Simulation summary

- AlGa5P3N3 (P3m1, no. 156): r²SCAN+D3(BJ) volume 15.4 Å³/atom
- Hf2TiCoV4Ge4 (Amm2): GGA-PBEsol (remark: doubtful: the cell and its end members may not have kept one structure) energy of mixing from HfTiV2Ge2 and HfCoV2Ge2 in the I4mm structure 20.32 meV/atom